According to DFT-r2SCAN, K5Co8S10 [P1] has a volume per atom of 21.0 A^3/atom.